DFT results

- AgGaCl$_5$ (space group #15): r²SCAN+rVV10 ⟨V$_{Bader}$⟩(Ag) 17.4 Å^3, ⟨V$_{Bader}$⟩(Ga) 10.9 Å^3, ⟨V$_{Bader}$⟩(Cl) 30.6 Å^3
- LaNi$_2$Ge$_3$ (space group #139): r²SCAN real part of the dielectric constant at a wavelength of 633 nm -0.15, ε″(633 nm) 13
- Rb$_3$MgF$_6$ (space group #87): r²SCAN shortest Mg–F bond length 1.96 Å, shortest Rb–F bond length 2.69 Å
- Zr4RhIr2 (space group R-3m): r²SCAN real part of the dielectric constant at a wavelength of 633 nm -1.0, ε″(633 nm) 17
- MgZr$_2$In (space group #139): r²SCAN reflectance at 450 nm 48 %, reflectance at 550 nm 48 %, reflectance at 633 nm 48 %, reflectance at 650 nm 49 %
- Mg$_2$Ni$_2$Zn (space group #71): r²SCAN elastic modulus c$_{11}$ 158 GPa, elastic modulus c$_{12}$ 98.9 GPa, elastic modulus c$_{13}$ 58.7 GPa, elastic modulus c$_{22}$ 169 GPa, elastic modulus c$_{23}$ 57.3 GPa, elastic modulus c$_{33}$ 118 GPa
- Ba$_2$Sb$_2$O$_2$Se$_3$ (space group #12): r²SCAN+rVV10 shifted to the HSE06 gap computed onset energy in excess of the band gap E$_g$ 0.05 eV, photon energy at which the direct absorption coefficient reaches 10 μm⁻¹ 2.14 eV, α$_{dir}$(589 nm) 6.3 per μm, ideal solar cell efficiency for a 0.5 μm thick absorber with direct absorption only 30.1 %
- K6MoP4 (space group P63mc): r²SCAN+rVV10 in-plane (ab) electron effective mass 1.6 mₑ, electron effective mass m$_e$* along the c direction 5.2 mₑ
- Cu3Al (space group Immm): r²SCAN bare intraband plasma frequency ħω_p 8.62 eV, minimum unscreened plasma energy over polarizations 8.16 eV, energy of the lowest plasmon mode 17.91 eV, plasmonic quality factor −ε$_1$/ε$_2$ at 633 nm 3.8, solar absorptance of an opaque sample 22 %, T$_{lum}$ (film thickness 10 nm) 53 %
- neptunium tetrabromide (space group #13): r²SCAN+rVV10 m*$_h$,b 3.7 mₑ, m$_h$ at 2° to the (001) plane normal 3.7 mₑ, hole effective mass m$_h$* at 2° from [100] 9.1 mₑ
- Mg$_2$Pd$_4$In$_3$ (space group #164): r²SCAN average net Bader charge per Mg atom 1.60 e, average net Bader charge per Pd atom -1.00 e, average net Bader charge per In atom 0.26 e
- Sr$_3$Y$_3$MgTe$_8$ (space group #166): r²SCAN+rVV10 ⟨V$_{Bader}$⟩(Sr) 20.2 Å^3, ⟨V$_{Bader}$⟩(Y) 16.8 Å^3, ⟨V$_{Bader}$⟩(Mg) 7.2 Å^3, ⟨V$_{Bader}$⟩(Te) 48.7 Å^3
- Ca2AgNi2V3O12 (space group I41/acd): r²SCAN+U formation energy per atom -2.32 eV/atom
- La$_2$MnVO$_6$ (space group #14): r²SCAN+U La 5d PDOS per atom integrated over occupied states 1.1, occupied La 5d band center relative to the valence band maximum -4.42 eV, La 4f PDOS per atom integrated over occupied states 0.2, occupied La 4f band center relative to the valence band maximum -3.41 eV, Mn 3d PDOS per atom integrated over occupied states 5.1, occupied Mn 3d band center relative to the valence band maximum -3.02 eV
- CaNiO$_3$ (space group #140): r²SCAN+U reflectance at 450 nm 30 %, reflectance at 550 nm 31 %, reflectance at 633 nm 35 %, reflectance at 650 nm 34 %
- Na2ZrGeSe4 (space group P2/m): r²SCAN electron effective mass 0.64 mₑ
- ScNi2Ag (space group P4/mmm): r²SCAN Sc 3d PDOS per atom integrated over occupied states 2.0, scandium 3d band centre (filled states only, Fermi level at zero) -3.01 eV, Ni 3d PDOS per atom integrated over occupied states 8.9, nickel 3d band centre (filled states only, Fermi level at zero) -2.19 eV, Ag 4d PDOS per atom integrated over occupied states 9.7, silver 4d band centre (filled states only, Fermi level at zero) -6.13 eV
- KSc(C2O4)2·2H2O (space group P6222): r²SCAN+rVV10 shifted to the HSE06 gap photon energy at which the direct absorption coefficient reaches 1 μm⁻¹ 5.44 eV, computed onset energy in excess of the band gap E$_g$ 0.30 eV, photon energy at which the direct absorption coefficient reaches 10 μm⁻¹ 5.95 eV, α$_{dir}$(589 nm) 0.00 per μm, ideal solar cell efficiency for a 0.5 μm thick absorber with direct absorption only 0.0 %
- Y$_3$CrGa$_3$Ge$_2$ (space group #189): r²SCAN zz component of the Y electric-field-gradient tensor in its principal axis system -3.00 ×10²¹ V/m², electric field gradient asymmetry η at the yttrium nucleus 0.92, zz component of the Cr electric-field-gradient tensor in its principal axis system -2.07 ×10²¹ V/m², electric field gradient asymmetry η at the chromium nucleus 0.00, absolute value of the nuclear quadrupole coupling constant of chromium 7.52 MHz, position of the highest-frequency peak in the chromium NQR spectrum 3.76 MHz
- SiTe (space group C2): r²SCAN r2SCAN E$_g$ w/o SOC 0.59 eV [lab value: SiTe (amorphous): optical gap 1.24 eV (mobility edge to mobility edge transition, pump-probe reflectivity)]
- Ni$_6$In$_2$C (space group #225): r²SCAN interband contribution to ε$_2$ at 3 eV 8.9, interband contribution to ε$_2$ at 5 eV 8.0
- MnFe$_2$B$_4$ (space group #71): r²SCAN average net Bader charge per Mn atom 0.96 e, average net Bader charge per Fe atom 0.55 e, average net Bader charge per B atom -0.51 e
- Zn$_2$AuGaTe$_4$ (space group #121): r²SCAN+rVV10 electron density-of-states effective mass 0.073 mₑ, effective DOS N$_c$ (T = 300 K) 4.9e+17 per cm³, energy distance from the lowest conduction band to the next 1.20 eV, m$_h$ 0.48 mₑ, hole density-of-states effective mass 1.4 mₑ, valence-band effective DOS at 300 K 4.2e+19 per cm³
- Ni2O3 (space group Ia-3): r²SCAN+U orbital-resolved DOS at E$_F$ for Ni 3d (eV⁻¹ per Ni atom) 0.22, orbital-resolved DOS at E$_F$ for O 2p (eV⁻¹ per O atom) 0.30
- Ca$_2$Ni$_3$RuP$_4$ (space group #115): r²SCAN elastic modulus c$_{11}$ 185 GPa, elastic modulus c$_{12}$ 89.5 GPa, elastic modulus c$_{13}$ 98.3 GPa, elastic modulus c$_{33}$ 226 GPa, elastic modulus c$_{44}$ 72.5 GPa, elastic modulus c$_{66}$ 50.6 GPa
- BaVO$_3$ (space group #1): r²SCAN+U shifted to the HSE06 gap computed onset energy in excess of the band gap E$_g$ 0.14 eV, photon energy at which the direct absorption coefficient reaches 10 μm⁻¹ 1.94 eV, α$_{dir}$(589 nm) 17 per μm, ideal solar cell efficiency for a 0.5 μm thick absorber with direct absorption only 25.0 %
- Ti4V(PO4)6 (space group R-3): HSE06 maximum absolute local magnetic moment on V (atomic-sphere integration) 2.32 Bohr magnetons
- InCmSe$_2$ (space group #166): r²SCAN+rVV10 shifted to the HSE06 gap computed onset energy in excess of the band gap E$_g$ 0.78 eV, photon energy at which the direct absorption coefficient reaches 10 μm⁻¹ 2.56 eV, α$_{dir}$(589 nm) 1.8 per μm, ideal solar cell efficiency for a 0.5 μm thick absorber with direct absorption only 13.2 %
- Cs$_2$UNp$_2$S$_6$ (space group #12): r²SCAN+rVV10 shortest U–S bond length 2.72 Å, shortest Np–S bond length 2.80 Å, shortest Cs–S bond length 3.51 Å
- Ti$_2$Cr (space group #139): r²SCAN interband contribution to ε$_2$ at 0.5 eV 35, interband contribution to ε$_2$ at 0.75 eV 33, interband contribution to ε$_2$ at 1 eV 33, interband contribution to ε$_2$ at 1.25 eV 31, interband contribution to ε$_2$ at 1.5 eV 27, interband contribution to ε$_2$ at 2 eV 24
- BaSmAgS3 (space group Cmcm): r²SCAN+rVV10 electron density-of-states effective mass 0.75 mₑ, effective DOS N$_c$ (T = 300 K) 1.6e+19 per cm³, energy distance from the lowest conduction band to the next 0.35 eV, m$_h$ 0.86 mₑ, hole density-of-states effective mass 0.92 mₑ, valence-band effective DOS at 300 K 2.2e+19 per cm³
- Ca$_4$Mg$_3$Al (space group #123): r²SCAN real part of the dielectric constant at a wavelength of 633 nm -6.8, ε″(633 nm) 11